Computed values

DFT (r2SCAN) gives Ag2 Cd1 S3 Se1 Si1 in Cm (remark: without LO-TO splitting) an ω<sub>max</sub>(Γ) of 499 cm-1.